DFT results

Si–Si bond scission in SiH3-SiH3 (Si cluster model) by aqueous HF2⁻, 2 additional explicit water molecules, 1 M etchant, associative pathway, not the lowest path found by ωB97M-V/SMD//B3LYP-D4 (remark: this method missed its lab check) => ΔG‡ at 25 °C (maximum rise in G from the reactants or any prior minimum) 93.6 kJ/mol
aqueous Si-O hydrolysis of the Si(OH)2-O bond in the ring cluster Si(OH)2O(SiH2O)3 (model of SiO2), NH3-assisted, 3 additional explicit water molecules, 1 M etchant, associative mechanism by ωB97M-V/C-PCM//B3LYP-D4 (remark: this method missed its lab check) => ΔG‡ at 25 °C (maximum rise in G from the reactants or any prior minimum) 68.4 kJ/mol, log10 of the Eyring rate constant per bond (s⁻¹) at 25 °C and 1 M etchant 0.8
In–O bond cleavage in In(OH)F(H2O)-OIn(OH)2(H2O) (a cluster model of In2O3) by H2O2 in aqueous solution with the reagent's O–O bond left intact, alternative path (not the lowest found) with the incoming ligand adding to the metal first, 3 extra explicit waters, 1 M etchant by ωB97M-V/C-PCM//B3LYP-D4 (remark: this method missed its lab check; the metal has fewer neighbors than in many solids, so may react far more easily than its film; the metal may hold too few waters; ωB97M-V's barriers on metals are below measured ones; forms with a further bridge, which can be much lower, were left out) => ΔG‡ at 25 °C (maximum rise in G from the reactants or any prior minimum) 45.8 kJ/mol
the aqueous cleavage of the Si-O bond of Si((CH2)3NH2)(OH)2-OSiH3 (a cluster model of a low-k film or a silane's monolayer) by H3PO4, 3 further explicit waters, etchant at 1 mol/L, associative path by ωB97M-V/C-PCM//B3LYP-D4 (remark: this method missed its lab check) => ΔG‡ at 25 °C (maximum rise in G from the reactants or any prior minimum) 51.8 kJ/mol, log10 of the Eyring rate constant per bond (s⁻¹) at 25 °C and 1 M etchant 3.7
the aqueous cleavage of the Si-H bond of Si(OH)-H on an edge of a ten-atom cage cut from silicon and capped with H, as on a (100) face (a cluster model of silicon) by water (helped by NH3), 3 further explicit waters, etchant at 1 mol/L, an alternative to the lowest path found, associative path by PBE0-D3(BJ)/SMD//B3LYP-D4 (remark: this method missed its lab check) => ΔG‡ at 25 °C (maximum rise in G from the reactants or any prior minimum) 68.8 kJ/mol
aqueous oxidation of the Si-P bond of SiH2(OH)-PH2 (a cluster model of phosphorus-doped silicon) by H2O2 with HF, 3 extra explicit H2O, preassociated etchant at 1 mol/L, multistep oxidation by PBE0-D3(BJ)/SMD//B3LYP-D4 (remark: this method missed its lab check) => ΔG‡ at 25 °C (maximum rise in G from the reactants or any prior minimum) 80.5 kJ/mol, log10(k_Eyring/s⁻¹) per bond at 25 °C with 1 mol/L pre-associated etchant -1.3
the aqueous oxidation of the Si-Si bond of SiH3-SiH3 (a cluster model of silicon) by H2O2, 4 further explicit waters, etchant at 1 mol/L, an alternative to the lowest path found, multistep oxidation by r2SCAN-D4/SMD//B3LYP-D4 (remark: this method missed its lab check) => ΔG‡ at 25 °C (maximum rise in G from the reactants or any prior minimum) 95.4 kJ/mol
the aqueous cleavage of the Ta-O bond of TaO(OH)2-OTaO(OH)2 (a cluster model of Ta2O5) by OH⁻, 4 further explicit waters, etchant at 1 mol/L, hydrolysis by r2SCAN-D4/SMD//B3LYP-D4 (remark: this method missed its lab check; the metal has fewer neighbors than in many solids, so may react far more easily than its film; the metal may hold too few waters; ωB97M-V's barriers on metals are below measured ones; forms with a further bridge, which can be much lower, were left out) => ΔG‡ at 25 °C (maximum rise in G from the reactants or any prior minimum) 56.3 kJ/mol, log10 of the Eyring rate constant per bond (s⁻¹) at 25 °C and 1 M etchant 2.9